Computed values

Q: What does LAK on r²SCAN geometries give for an O atom (bonded to 2 In and 2 Zn; 3.54 Å from the defect) at interstitial H (charge -1; as a hydroxyl; nearest metals Zn at 2.2 Å, In at 2.5 Å, Zn at 2.5 Å, Zn at 2.6 Å and Zn at 2.7 Å) in amorphous In-Zn-O with In:Zn = 1:2 (remark: such values missed their lab check; a learned potential made the glass; it may ionize in a larger cell; metals trap two of the electrons, and in HSE06 such forms are almost never as stable as charge +1; includes a lasting rearrangement of the glass)?
A: The quadrupole coupling C_Q of ¹⁷O is 1.53 MHz.

Task: estimate the HSE06-D3(BJ)//r²SCAN+rVV10 with a ωB97M-V cluster correction result for the etch step (*O)SiF3 + H2O(g) → *OH + SiF3(OH)(g) (H2O breaking the last Si-O back bond; once the site has reacted with 1 HF) on α-quartz SiO2(0001) with 9.7 F per nm² (1.44 nm² cell) (remark: not checked against measurements).
Answer: adsorption energy before reaction (negative if bound) -0.28 eV, reaction energy (from the separated reactants to the separated products) 0.21 eV, reaction energy (from the separated reactants to the adsorbed products, before desorption) -0.32 eV and desorption energy of the gaseous product 0.53 eV

Q: What does transition-state theory on rev-vdW-DF2//r²SCAN+rVV10 give for the reaction O-H* + Ge2H6 → O-GeH3* + GeH4 (first ligand exchange; GeH3 = germyl) on hydroxylated α-Al2O3(0001), with 15.3 bridging OH per nm² (1.37 nm² cell) (remark: r2SCAN+rVV10 missed its lab check on barriers)?
A: The log10 of the rate of crossing the barrier in s⁻¹ (from the gas at 1 Torr, per free site, 100 °C) is -16.0, the log10 of the rate of crossing the barrier in s⁻¹ (from the gas at 1 Torr, per free site, 200 °C) is -12.3, the log10 of the rate of crossing the barrier in s⁻¹ (from the gas at 1 Torr, per free site, 300 °C) is -9.9, the log10 of the rate of crossing the barrier in s⁻¹ (from the gas at 1 Torr, per free site, 400 °C) is -8.2, the log10 of the rate constant of crossing the barrier in s⁻¹ (from the adsorbed state, 100 °C) is -9.2 and the log10 of the rate constant of crossing the barrier in s⁻¹ (from the adsorbed state, 200 °C) is -4.7.

Q: What does PBEsol on HSE06 geometries give for an O vacancy with 2 N in place of 2 O beside it (charge +6; 1.3 Å into the amorphous In2O3 from the interface; nearest its centre are O at 2.1 Å, In at 2.3 Å and O at 2.4 Å) in a stack of bilayer of a-HfO2 on top of a-In2O3 (remark: atoms' shifts narrowly missed their lab check; one small model of the interface; includes a wider rearrangement of the stack; an unsure alignment; atoms move off their sites)?
A: The initial-state O 1s binding-energy shift caused by the defect (one atom 2.1 Å from the defect's centre) is 0.39 eV, the initial-state In 3d binding-energy shift caused by the defect (one atom 2.3 Å from the defect's centre) is 0.71 eV, the initial-state O 1s binding-energy shift caused by the defect (one atom 2.4 Å from the defect's centre) is 1.06 eV, the initial-state In 3d binding-energy shift caused by the defect (one atom 2.5 Å from the defect's centre) is 0.51 eV, the initial-state O 1s binding-energy shift caused by the defect (one atom 2.5 Å from the defect's centre) is 0.65 eV and the initial-state Hf 4f binding-energy shift caused by the defect (one atom 2.8 Å from the defect's centre) is 0.08 eV.

Task: estimate the optB88-vdW//rev-vdW-DF2 result for the reaction Rh(hfac)(CO)2* → Rh(CO)2* + hfac* on Rh(211) precovered with 11.2 B per nm² (1.78 nm² cell, hfac: hexafluoroacetylacetonate) (remark: the same calculation in rev-vdW-DF2 missed its lab check on clean surfaces' barriers; the surface itself rearranges; DFT didn't follow the whole path).
Answer: activation barrier from the adsorbed reactant 0.81 eV and energy of the transition state relative to the gas-phase reactant -2.45 eV

Task: estimate the HSE06 result for Pd at the Ga position (Pd_Ga) in wurtzite gallium nitride (charge -1, spin 1, about Cs symmetry, nucleus: Ga with 4 N at 1.90 to 1.96 Å, 3.24 Å from the atom with the most spin, mean of 2 alike) (remark: the isotropic part lacks core polarization).
Answer: isotropic ⁶⁹Ga hyperfine coupling a -17.3 MHz and axial ⁶⁹Ga hyperfine coupling b (A∥ = a + 2b) 0.52 MHz

Task: estimate the r²SCAN+rVV10 result for a short-circuited metal-insulator-metal stack (metal: V(110), insulator: wurtzite GaN(0001)) (8 cation planes thick, bcc V strained to fit the film, single domain, planes counted from the interface that the polarization points away from) (remark: not checked against measurements; an interface reacted).
Answer: density of states at the Fermi level in cation plane 7 0.037 per eV per cation and density of states at the Fermi level in cation plane 8 0.089 per eV per cation

Q: What does harmonic transition-state theory on optB88-vdW//rev-vdW-DF2 give for the reaction IrCp(CO)2* → IrCp(CO)* + CO* on Ir(211) precovered with 7.7 NH per nm² (A = 1.82 nm²) (remark: the same calculation in rev-vdW-DF2 missed its lab check on clean surfaces' barriers; may be too fast, as any rise to the separated fragments isn't counted)?
A: The log10 of the forward rate constant in s⁻¹ (200 °C) is 8.7, the log10 of the forward rate constant in s⁻¹ (300 °C) is 9.4, the log10 of the forward rate constant in s⁻¹ (400 °C) is 10.0 and the log10 of the reaction probability per collision from the gas (300 °C, if the layer doesn't block it) is 0.0.

Task: estimate the PBE0-D3(BJ)//ωB97X-D3(BJ) result for the metathesis reaction VCl4 + SiH2Cl2 → VHCl3 + SiHCl3 in the gas phase (remark: not checked against measurements).
Answer: reaction enthalpy at 298 K 40.8 kJ/mol

Task: estimate the r²SCAN on HSE06 geometries result for Mg at the In position paired with Mg at the In position (Mg_In–Mg_In) in bixbyite indium oxide [Ia-3, #206] (charge -1, spin 1/2, on the In site with 6 O at a mean 2.18 Å and the In site with 6 O at a mean 2.19 Å, about C1 symmetry, nucleus: In with 5 O at 2.11 to 2.20 Å, 2.56 Å from the atom with the most spin) (remark: this charge is never the stable one; the isotropic part lacks core polarization).
Answer: isotropic ¹¹⁵In hyperfine coupling a -221 MHz and axial ¹¹⁵In hyperfine coupling b (A∥ = a + 2b) 0.98 MHz

Task: estimate the PBE0-D3(BJ)/SMD//B3LYP-D4 result for HF attack with H3O⁺ on the Ge-Ge bond of GeH2(OH)-GeH3 in aqueous solution (germanium cluster model) (extra explicit H2O: 3, etchant: 1 mol/L, preassociated, pathway: direct, no adduct) (remark: this method missed its lab check).
Answer: Gibbs energy of the reactant complex relative to the separated reactants (25 °C) 14.9 kJ/mol, Gibbs energy of the transition state relative to the separated reactants (Ge-F forms, Ge-Ge breaks and 3 H transfers, 25 °C) 155.5 kJ/mol and Gibbs energy of the product complex relative to the separated reactants (25 °C) 11.2 kJ/mol

Task: estimate the DD-r²SCAN result for W at the Hf position paired with Mg at the Hf position (W_Hf–Mg_Hf) in monoclinic hafnium oxide (lowest-energy configuration for each charge state) (remark: not checked against measurements).
Answer: transition level above valence band (-1/-2) 4.35 eV, pressure coefficient of the transition level's height above the valence band (-1/-2) 25 meV/GPa and pressure coefficient of the transition level's depth below the conduction band (-1/-2) -17 meV/GPa

Task: estimate the binary-encounter-Bethe (BEB) theory on G0W0 levels//ωB97X-D3(BJ) result for gaseous SnMe(OH) (name: hydroxo(methyl)tin) (remark: this method missed its lab check).
Answer: peak total electron-impact ionization cross section 9.78 Å²

Q: What does r²SCAN ΔSCF on r²SCAN+rVV10 geometries give for a C atom (bonded to 3 H and C; C-C 1.51 Å; one of 6 alike) of intact adsorbed Ti(OiPr)4 on clean Cu(111) surface (adsorbed at an areal density of 0.67/nm²) (remark: its lab check passed, but had no case like this; the hole is probably overscreened in this small cell)?
A: The core-level C 1s binding energy (from the Fermi level, calibrated to one measured line) is 285.28 eV.

Q: What does PBEsol on r²SCAN geometries give for an extra antimony atom in phosphosilicate glass with a 1:8 P-to-Si ratio (charge q = +2, EF − E_VBM = Eg/2, mean of the per-cell minimum-energy sites) (remark: not checked against measurements; the glass is a bond-switching model)?
A: The solution energy (against bulk Sb) is 3.90 eV and the solution energy (against a free Sb atom) is 0.80 eV.

Task: estimate the HSE06 result for an O vacancy with added H near the interface of monoclinic HfO2(001) on amorphous SiO2 (0.7 Å into the monoclinic HfO2 from interface 1) (remark: one site in one model; the defect moves or rebonds away from this site; the passivant doesn't stay bonded at the defect; includes a wider rearrangement of the stack; its depth differs with its charge; not checked against measurements).
Answer: passivation reaction energy (negative if exothermic) exchanging atoms with H2 molecules (Fermi level at mid-gap of monoclinic HfO2) -0.29 eV

Q: What does HSE06 give for interstitial Rh in zinc-blende GaAs [F-43m] (in its lowest form at each charge)?
A: The transition level above valence band (0/-1) is 1.03 eV, the pressure coefficient of the transition level's height above the valence band (0/-1) is 8 meV/GPa and the pressure coefficient of the transition level's depth below the conduction band (0/-1) is 109 meV/GPa.

Q: What does HSE06+D3(BJ)//r²SCAN+rVV10 give for a Cu cluster of 2 atoms on the Si(111) surface, each top Si site bearing a single CH3 (lowest-energy structure found, unreacted with the surface) (remark: the same calculation in r2SCAN+rVV10 missed its lab check; an atom lies within the surface; may include a change of the surface itself; the lowest form lies wholly beneath the top layer; a much lower form may have been missed; the flat form isn't level)?
A: The binding energy per atom against isolated adatoms (positive if bound) is 0.05 eV, the energy to detach one atom as an isolated adatom is 0.09 eV and the binding energy per atom against free atoms (positive if bound) is 1.86 eV.

Task: estimate the HSE06 result for Li on Ga's site next to S on O's site in beta-Ga2O3 [C2/m] (charge -1, spin 1/2, on the Ga site with 4 O at a mean 1.84 Å and the O site with 3 Ga at a mean 1.91 Å, about Cs symmetry, nucleus: O with 2 Ga at 1.79 to 1.84 Å and 1 Li at 1.82 Å, 2.86 Å from the atom with the most spin, mean of 2 alike) (remark: this charge is never the stable one).
Answer: principal ¹⁷O hyperfine value (smallest in size) -9.30 MHz, principal ¹⁷O hyperfine value (middle in size) -9.41 MHz, principal ¹⁷O hyperfine value (largest in size) -40.2 MHz and core-polarization part of the isotropic ¹⁷O hyperfine coupling 8.45 MHz

Q: What does r2SCAN give for Si on Y's site next to a vacancy of O in cubic Y2O3 [Ia-3] (charge -1, on the Y site with 6 O at 2.25 to 2.33 Å) (remark: such values missed their lab check)?
A: The initial-state O 1s binding-energy shift from the perfect crystal (one atom 2.2 Å from the defect's centre) is 0.62 eV, the initial-state O 1s binding-energy shift from the perfect crystal (one atom 2.3 Å from the defect's centre) is 0.59 eV, the initial-state O 1s binding-energy shift from the perfect crystal (mean over 2 atoms 2.9 Å from the defect's centre) is -0.77 eV, the initial-state O 1s binding-energy shift from the perfect crystal (one atom 3.5 Å from the defect's centre) is -0.18 eV, the initial-state O 1s binding-energy shift from the perfect crystal (one atom 3.6 Å from the defect's centre, the lower in value of 2 sorts there) is -1.05 eV and the initial-state O 1s binding-energy shift from the perfect crystal (one atom 3.6 Å from the defect's centre, the higher in value of 2 sorts there) is -0.04 eV.

Task: estimate the HSE06-D3(BJ)//r²SCAN+rVV10 result for the etch reaction ZrF4(s) + 3 Hacnac(g) → ZrF(acnac)3(g) + 3 HF(g) (acnac = 4-iminopent-2-en-2-olate) of crystalline ZrF4 [C2/c] (remark: only r2SCAN+rVV10 has a lab check's verdict).
Answer: overall reaction energy per atom removed 2.70 eV

Task: estimate the LAK on r²SCAN geometries result for an In atom (bonded to 6 O at 2.11 to 2.36 Å) in In-Ga-Zn oxide (amorphous, 3:2:1 metal atomic ratio) (quenched, defect-free, sample ID 5) (remark: such values missed their lab check, which had only other elements; a learned potential made the glass).
Answer: quadrupole coupling C_Q of ¹¹⁵In 130 MHz

Task: estimate the RPBE on r²SCAN geometries result for Cu diffusion via vacancies in titanium monosilicide [Pnma, #62] (substituting for Si, with an Si vacancy partner, cell setting b < c < a) (remark: not checked against measurements).
Answer: solute-vacancy binding energy (positive if they attract) -0.03 eV

Task: estimate the r²SCAN+rVV10 result for perovskite-type KTaO3 ((111)-oriented film, +2% biaxial strain, Cm, apc ≤ bpc ≤ cpc) (remark: not checked against measurements; functionals disagree on how polar it is).
Answer: mean polar displacement of Ta along a 0.038 Å, mean polar displacement of Ta along b 0.038 Å and mean polar displacement of Ta along c 0.057 Å